Computed values

- monoclinic HfO2 in P2_1/c, complex of In on the Hf site and Zr on the Hf site, charge +1, spin 1, about C1 symmetry, nucleus: In with 6 O at 2.08 to 2.33 Å, part of the defect, 2.2 Å from the atom with the most spin: PBEsol on HSE06 geometries quadrupole coupling eQVzz/h of ¹¹⁵In 124 MHz, net spin on the atom (in its Voronoi cell) 0.000 electrons
- rutile SnO2 in P42/mnm, In on Sn's site next to interstitial H, charge +1, spin 1/2, about C1 symmetry, nucleus: In with 6 O at 2.06 to 2.31 Å, part of the defect, 2.3 Å from the atom with the most spin: HSE quadrupole coupling eQVzz/h of ¹¹⁵In 221 MHz, field-gradient asymmetry η 0.12, net spin on the atom (in its Voronoi cell) -0.005 electrons, net s spin on the atom (in its PAW sphere) -0.002 electrons, net p spin on the atom (in its PAW sphere) -0.004 electrons, net d spin on the atom (in its PAW sphere) -0.001 electrons
- bixbyite In2O3 in Ia-3, complex of W on the In site and an In-site vacancy, charge +1, spin 1/2, on the In site with 6 O at a mean 2.18 Å and the In site with 6 O at a mean 2.19 Å, about C1 symmetry, nucleus: In with 6 O at 2.13 to 2.22 Å, 4.15 Å from the atom with the most spin: r²SCAN on HSE06 geometries (remark: this charge is never the stable one) quadrupole coupling eQVzz/h of ¹¹⁵In 156 MHz, net spin on the atom (in its Voronoi cell) 0.000 electrons
- wurtzite GaN, complex of In on the Ga site and a N-site vacancy, charge 0, spin 1/2, about Cs symmetry, nucleus: In with 3 N at 2.15 to 2.20 Å, part of the defect, 2.86 Å from the atom with the most spin: PBEsol on HSE06 geometries quadrupole coupling eQVzz/h of ¹¹⁵In -27.7 MHz, net spin on the atom (in its Voronoi cell) 0.078 electrons